DFT results

Crystal	Case	Theory	Remark	Smallest-magnitude principal value of the ⁹¹Zr hyperfine tensor [MHz]	Intermediate-magnitude principal value of the ⁹¹Zr hyperfine tensor [MHz]	⁹¹Zr hyperfine interaction tensor eigenvalue of greatest magnitude [MHz]
monoclinic ZrO2	substitutional Ca on the Zr site adjacent to H in an interstitial position (Ca_Zr–H_i), charge 0, spin 1/2, about C1 symmetry, nucleus: Zr with 7 O at 2.09 to 2.17 Å, 2.09 Å from the atom with the most spin	HSE06	this charge is never the stable one; the isotropic part is numerically unsure by about 3 MHz; the isotropic part lacks core polarization	11.5	13.3	14.1